Fe7AlB6 (Amm2)
functional: DFT (r2SCAN)
energy of formation: -0.2 eV/atom

SrSi6N8 (Imm2)
functional: G₀W₀@r2SCAN (with r2SCAN's spin-orbit coupling added)
calculated least direct gap by G0W0 with spin-orbit coupling: 5.65 eV
calculated excess of the least direct gap over the band gap by G0W0 with spin-orbit coupling: 0.41 eV